Formula & Symmetry & System & Method & Remark & Isotropic component of the ⁹¹Zr hyperfine tensor [MHz] \\
\hline
monoclinic ZrO$_2$ & P2$_1$/c & Mn at the Zr position, charge +2, spin 1/2, about C1 symmetry, nucleus: Zr with 7 O at 2.03 to 2.33 Å, 3.94 Å from the atom with the most spin & r²SCAN on HSE06 geometries & hardly checked against measurements for such a metal; the ground state is unsure; may be spin-contaminated; the isotropic part is numerically unsure by about 3 MHz; the isotropic part lacks core polarization; in a test radical the isotropic part was over 25% off the all-electron value & -17.0 \\
HfZrO$_4$ & Pc & W at the Hf position next to Sc at the Hf position, polar orthorhombic phase, Hf and Zr in alternate (001) planes, charge 0, spin 1/2, about C1 symmetry, nucleus: Zr with 7 O at 2.03 to 2.27 Å, 3.41 Å from the atom with the most spin & PBEsol on HSE06 geometries & hardly checked against measurements for such a metal; the isotropic part is numerically unsure by about 3 MHz; the isotropic part lacks core polarization & -8.02 \\